Calculated properties

We ran PBEsol on W substituting for Ru at the Σ5 (310)[001] symmetric tilt grain boundary in RuAl with the CsCl structure (areal solute density 1/0.84 nm⁻²) (remark: not checked against measurements) and found that its solute binding energy at the most stable site relative to a substitutional site in bulk RuAl, negative if bound is -1.29 eV.